First-principles data

Formula	Case	Functional	Remark	BE(Ru 3d5/2) relative to the Fermi edge with single-line experimental calibration [eV]	Ruthenium 3d5/2 core-electron binding energy shift (ΔCEBE) from the same level in the substrate [eV]	Initial-state Ru 3d5/2 chemical shift referenced to the substrate signal [eV]	Final-state component of the Ru 3d5/2 CLS (referenced to the substrate line) [eV]
uncovered (0001) face of ruthenium	surface Ru atom (bonded to 9 Ru, and to Zr of the adsorbate; 0.1 Å below the adsorbate-free surface's top heavy atom) beside intact adsorbed ZrCl4, coverage 0.99 per nm²	r2SCAN ΔSCF on r2SCAN+rVV10 geometries	its lab check passed, but had no case like this	279.51	-0.49	-0.67	0.18